First-principles data

Calculations on a free-standing (100) film of 5 cation layers cut from brookite (Pbca) TiO2 (indexed on a 9.2 × 5.4 × 5.1 Å cell, bare) with r2SCAN+rVV10 (remark: not checked against measurements; these methods wrongly put other TiO2 phases below rutile) yield an energy relative to bulk rutile (P42/mnm) of 469.1 meV per cation and a relative energy of the corresponding bulk phase (bulk rutile, P42/mnm, taken as zero) of -15.8 meV per cation.